DFT results

With rev-vdW-DF2, we obtain for Rb2NaInBr4 (P2/m, monoclinic) (remark: doubtful: it includes the strain energy of another functional's geometry) an enthalpy of formation of -1.69 eV per atom.
Calculations on Zn3S2Se (Immm, orthorhombic) with r2SCAN meta-GGA yield a mean atomic volume of 17.1 Å³/atom.